CuInSn (P63mc)
functional: HISS
calculated band gap: 0.00 eV